MgNa2SnS4 (space group I-4); HSE (remark: doubtful: it relaxed to a cell whose proportions differ from the given one's by over 8%); me* 0.35 m0
Ga5Al2P3Sb4 (space group R3m); SevenNet-0 (machine-learned potential); V/N 25.7 Å³/atom
LuCoGe3 (space group I4mm); MS-B86bl; electronic DOS in a window of about ±0.2 eV centered on the Fermi energy 0.286 states/eV per atom
caesium lead iodide (CsPbI3) (space group Cmcm); mTASK; onset energy of strong light absorption (abs. coeff. 10/μm) 3.869 eV; optical reflectivity at a wavelength of 589 nm 11.05 %; refractive index at 589 nm 1.996; Im(ñ) at 589 nm 0.000; refractive index at 193 nm 1.102; Im(ñ) at 193 nm 1.437; vs experiment: CsPbI3 (phase not stated): refractive index = 2.46 (at 435 nm)
Cs2GeCl5Br (space group I4mm), -1.5% axial strain in the [001] direction; GGA-PBEsol; V/N 29.8 Å³/atom
AlSiO3 (space group P-31m), -1% uniaxial strain along [1-100]; TASK (remark: doubtful); me* 1.32 m0
CuCd2Sn3O6 (space group P4mm); LDA; computed band gap 0.00 eV
CsK2TlCl4 (space group P2/m), +1.5% biaxial strain in the (010) plane; r²SCAN; directional harmonic mean hole mass ⟨1/mh*⟩⁻¹ 1.914 m0; median of the optical transition energies 9.454 eV; E_strained − E_unstrained 1.169 meV atom⁻¹; average in-plane normal stress (+ tensile, − compressive) 0.442 GPa
Sn3PtS7Te (space group R3m); SCAN; directional harmonic mean hole mass ⟨1/mh*⟩⁻¹ 0.897 m0
cubic perovskite lanthanum gallium oxide; mBEEF; formation energy from the elements -2.90 eV atom⁻¹
ordered Zr0.8Ti0.2Mg (space group P4/mmm), (001) biaxial strain, ε = +1%; r²SCAN; electronic DOS in a window of about ±0.2 eV centered on the Fermi energy 0.612 states/eV per atom; E_strained − E_unstrained 0.816 meV atom⁻¹; average in-plane normal stress (+ tensile, − compressive) 0.613 GPa
Nb5Sn (space group Cmmm); LDA; computed band gap 0.00 eV
Ir2CoPdSi2 (space group P3m1); PET-OMat-S (machine-learned potential); formation energy from the elements -0.41 eV atom⁻¹
Nb2Mo2CN3 (space group P3m1); r²SCAN; a 2.922 Å; c 11.50 Å; D_calc 8.431 g cm⁻³; average distance from each atom to its closest neighbor 2.181 Å; shortest N–neighbor distance in the first coordination shell 2.148 Å; longest N bond length in the first coordination shell 2.315 Å
MgLa2FeO6 (space group C2/m); PET-OMat-S (machine-learned potential); V/N 12.3 Å³/atom
strontium indium oxide (SrIn2O4) (space group Ama2), (001) biaxial strain, ε = -0.75%; HSE; computed minimum vertical band gap 2.791 eV; vs experiment: unstrained SrIn2O4 (tunnel structure, Pnma): band gap = 3.6 eV